| formula | space group | method | remark | enthalpy of formation [eV/atom] |
|---|---|---|---|---|
| Hf2Co3Ga | R-3m | BEEF-vdW | doubtful: it includes the strain energy of another functional's geometry | -0.40 |
| hexagonal TaMnGaC | P-6m2, #187 | r2SCAN | doubtful | -0.34 |
| cubic lutetium polonide | Fm-3m, #225 | HSE06 | doubtful: it includes the strain energy of another functional's geometry | -0.86 |
| tetragonal Al2GaN2As | I4mm, #107 | rMS-RPBEl | - | -0.10 |
| monoclinic SnTi2Se6 | C2/m, #12 | rev-vdW-DF2 | - | -0.83 |
| Ti4RuRh | P4/mmm | PET-OMat-S (machine-learned potential) | - | -0.57 |
| Sr5Mn5O13 | P4/m | HSE06 | not the ground state; doubtful: it includes the strain energy of another functional's geometry | -2.37 |
| rhombohedral Sr2HfBiO6 | R3, #146 | SevenNet-l3i5 (machine-learned potential) | - | -2.56 |
| TaAg6Al5 | Cmmm | MACE-MPA-0 (machine-learned potential) | - | 0.06 |
| tetragonal Ir2NbGe2 | I4/mmm, #139 | r2SCAN | - | -0.11 |
| rhombohedral AlGa3Te6 | R-3, #148 | SG4 | - | -0.16 |
| tetragonal Co5Mo3 | P4/mmm, #123 | PET-OMat-S (machine-learned potential) | - | 0.14 |